crystal & symmetry & system & functional & work function [eV] \\
\hline
Ti$_{2}$RuNiGe$_{2}$(100) surface & Pmn2$_{1}$, #31 & 11.4 Å film & DFT (PBEsol) & 4.41 \\
SrMg$_{2}$Pt(11-20) surface & R3m, #160 & 11.5 Å film & r2SCAN+SOC & 3.16 \\